First-principles data

Calculations on O-site C in c-In₂O₃ (charge +2, atom: In with 4 O at 2.05 to 2.21 Å and 1 C at 2.21 Å, 2.2 Å from the defect) with r²SCAN ΔSCF (remark: such values missed their lab check, which had only other elements) yield an In 3d core-level shift relative to the same site in the perfect crystal of 0.87 eV, an In 3d core-level shift with respect to the site-averaged pristine bulk value of 0.83 eV, an initial-state contribution to the In 3d core-level shift relative to the same site in the perfect crystal of 1.15 eV and a ΔEB(In 3d) due to final-state effects (vs. the same site in the pristine host) of -0.28 eV.
Calculations on the homogeneous gas reaction in which Rh(CH₂CHCH₂)(CO)₂ oxidatively adds HCl to afford RhH(CH₂CHCH₂)Cl(CO)₂ with ωB97X-D3(BJ) (remark: the path may end in a higher isomer of the product) yield a r(Cl···H) in the product (cleaved bond) of 3.99 angstrom, a Mayer bond index for the cleaved Cl-H bond in the product of 0.06, a product Rh-Cl bond length (bond formed by the reaction) of 2.44 angstrom, a Mayer bond order of the new Rh-Cl bond in the product of 0.81, a product Rh-H bond length (bond formed by the reaction) of 1.55 angstrom and a Mayer bond order of the new Rh-H bond in the product of 0.83.
With PBEsol + Landauer transport, we obtain for the Σ3 (775̄)/(1̄ 1̄ 11)[11̄0] asymmetric tilt grain boundary in fcc Rh (remark: the same calculation in r2SCAN missed its lab check) an ASR (area-specific resistance) of 0.352 fΩ m², a R̄ (incident from (775̄) grain) of 42.8 %, a R̄ (incident from (1̄ 1̄ 11) grain) of 46.4 % and a Landauer conductance per unit cross-sectional area of 1.267 ×10¹⁵ S/m².
Calculations on an isolated system of one neutral magnesium atom and one neutral platinum atom (zero of energy at infinitely separated atoms, lowest electronic state obtained) with scalar-relativistic ωB97M-V (remark: not checked against measurements; lacks spin-orbit coupling, which matters here) yield an interatomic potential energy U(r) at r = 1.5 Å of 10.62 eV, an interatomic potential energy U(r) at r = 1.6 Å of 6.002 eV, an interatomic potential energy U(r) at r = 1.8 Å of 0.959 eV, an interatomic potential energy U(r) at r = 2 Å of -1.100 eV and an interatomic potential energy U(r) at r = 2.2 Å of -1.754 eV.
With r²SCAN+rVV10, we obtain for methoxo(methyl)bis(methylcyclopentadienyl)hafnium adsorbed on a full inhibitor layer of butylphosphonic acid (bound by BuPO3H2 + OH* → PC4H10O3* + H2O; 3.4 per nm²), less one molecule per cell, on amorphous SiO2 with 4.1 OH per nm² (1.45 nm² cell) (remark: not checked against measurements; a better pose may have been missed; one patch of a glass that a learned potential made; the slab has a lower form) a molecular adsorption energy, E(surface + molecule) − E(surface) − E(molecule) of -0.85 eV.
With DFT-r2SCAN, we obtain for the (101) symmetric tilt grain boundary about the [010] axis in θ-CuAl₂, with Mn replacing Cu (with 1.08 solute atoms per square nanometre) (remark: a lower structure of the clean boundary exists; the solute's site lies off the boundary plane) a shortest Mn–Cu interatomic distance of 2.40 angstrom, a shortest Mn–Al interatomic distance of 2.42 angstrom and a change in grain boundary normal expansion with respect to the clean boundary of 0.03 angstrom.
Calculations on antipolar o-ZrO₂ (Pbca) with 6.25% of cation sites occupied by In and 6.25% by Ta (zero pressure, one Zr₂₈In₂Ta₂O₆₄ SQS) with r²SCAN+rVV10 yield an effective coordination number of In of 6.8, an average bond length of In of 2.208 angstrom, an effective coordination number of Zr of 6.8, an average bond length of Zr of 2.148 angstrom, an effective coordination number of Ta of 6.8 and an average bond length of Ta of 2.052 angstrom.
With ωB97M-V/C-PCM//B3LYP-D4, we obtain for the aqueous cleavage of the Si-N bond of Si(NH2)3-NH2 (a cluster model of silicon nitride) by water (helped by NH4⁺) (3 extra explicit H2O, [etchant] = 1 M, associative pathway) (remark: this method missed its lab check; ωB97M-V's Si-N barriers are far below those from measured etch rates) a free energy of activation ΔG_act (25 °C, max. rise from reactants or any prior minimum) of 50.5 kJ/mol and a log₁₀(k_TST/s⁻¹) per bond (25 °C, [etchant] = 1 M) of 3.9.
Calculations on an O atom (of a hydroxyl; neighbours Zn at 2.03 Å (which has 3 O), In at 2.26 Å (5 O), In at 2.27 Å (6 O); H at 0.987 Å; 0.99 Å from the defect) at an O vacancy holding two H (charge +2; as one H on metal and a hydroxyl; the missing O was bonded to 3 In and 1 Zn; nearest metals In at 1.8 Å, Zn at 2.0 Å, In at 2.4 Å, In at 2.6 Å and Ga at 3.5 Å) in InGaZnO₄ in the amorphous state with HSE06 on r²SCAN geometries (remark: such values missed their lab check; a learned potential made the glass; includes a lasting rearrangement of the glass) yield a ¹⁷O QCC (C_Q) of -5.26 MHz and an asymmetry parameter of the nuclear quadrupole interaction of 0.11.
With rev-vdW-DF2, we obtain for the elementary step H₂O* + Br* → HBr* + OH* on Mo(321) a TS O···H distance (bond cleavage) of 1.73 angstrom, a H–Br distance in the transition state, forming bond of 1.52 angstrom, a ν_imag of the transition state (magnitude, slab frozen) of 72 cm-1, a q_ads(TS), net Bader charge of -0.63 e and a ZPVE correction to the forward barrier height of -0.12 eV.
Calculations on the reaction Al(iBu)3 → C12H26Al* + H* (by C-H scission; Al(iBu)3 = triisobutylaluminium) on bare Ru(0001) (1.57 nm² cell) with optB88-vdW//r²SCAN+rVV10 (remark: not checked against measurements) yield an E(adsorbed products) − E(separated reactants), with the surface annealed of -2.81 eV.
Calculations on a slab of Pca2_1 ZrO₂(111) in contact on both sides with the (111) surface of short-circuited tungsten electrodes (monodomain film of 6 cation layers, body-centered cubic tungsten strained to match it, abrupt interfaces, cubic fluorite as the nonpolar reference) with LDA on r²SCAN+rVV10 geometries (remark: the same calculation in HSE06 missed its lab check; the electrode is strained by up to 7.2%) yield an electron SBH at the interface on the tail side of the polarization vector of 0.65 eV, an electron SBH at the interface on the head side of the polarization vector of 0.80 eV, a φBp at the interface where P points from the electrode into the film of 3.18 eV and a Schottky barrier for holes ΦBp (P toward the contact) of 3.02 eV.
With binary-encounter-Bethe (BEB) theory on Hartree-Fock orbitals with an ωB97M-V threshold, we obtain for gaseous SiH3(OH) (name: silanol) (remark: not checked against measurements) a total electron ionization cross section at 100 eV of 5.62 Å², a total electron ionization cross section at 200 eV of 4.48 Å², a total electron ionization cross section at 500 eV of 2.63 Å² and a total electron ionization cross section at 1000 eV of 1.60 Å².
Calculations on one He atom in amorphous Zr2Al2O7 with rev-vdW-DF2 on r²SCAN+rVV10 geometries (remark: not checked against measurements; a learned potential made the glass) yield an activation energy for permeation, from the gas phase to the top of the easiest path through the glass (median of 5 cells) of 2.00 eV and a median diffusion barrier over 5 cells (highest point on the lowest-barrier path through the glass, relative to the lowest-energy site) of 1.74 eV.
With PBEsol (partly with r²SCAN force constants) + T-matrix and Boltzmann transport, we obtain for Be-site Sb in wurtzite BeO in P6₃mc, no. 186 (direction-averaged, q = +1, n_def = 1e20 cm⁻³, carrier-phonon scattering not included) (remark: the same calculation in r2SCAN missed its lab check on dopants that give free carriers; the defect's scattering is probably a little low) a relative lowering of the 300 K lattice thermal conductivity of 69 % and an additional thermal resistivity at room temperature of 6.0 m K/kW.
With CCSD(T)//ωB97X-D3(BJ), we obtain for the dissociative attachment of a free electron to S₂Cl₂ (gas phase, products SSCl⁻ and Cl) (parent molecule: disulfur dichloride) (remark: not checked against measurements; a ground state's spin is unsure) a thermochemical threshold at 0 K of -0.21 eV.